When the 193Ir Mössbauer spectrum of CaLaIrGe2 [C2/m] is calculated with r²SCAN, the electric quadrupole splitting at the iridium nucleus is 6.28 mm/s, the Vzz(Ir) is 40.4 ×10²¹ V/m² and the Ir-site field-gradient asymmetry parameter is 0.21. We ran r2SCAN+rVV10 on monoclinic Ag2PbIrCl8 [P2/m, No. 10] and found that its Vzz(Ag) is -1.89 ×10²¹ V/m², its Ag-site field-gradient asymmetry parameter is 0.54, its Vzz(Ir) is -3.95 ×10²¹ V/m² and its Ir-site field-gradient asymmetry parameter is 0.16.